DFT results

Formula  Symmetry  Method  Modulus of rigidity (Hill average) [GPa]  Hill-averaged Young's modulus [GPa]  Voigt-Reuss-Hill Poisson ratio ν_VRH  Longitudinal sound speed in the polycrystalline material [km s⁻¹]  Transverse acoustic velocity vT in polycrystalline form [km s⁻¹]  Debye temperature (elastic) [K]
Ta₂VMn  P2/m  MACE-MPA-0 (machine-learned potential)  79.20  212.1  0.339  5.070  2.501  336.5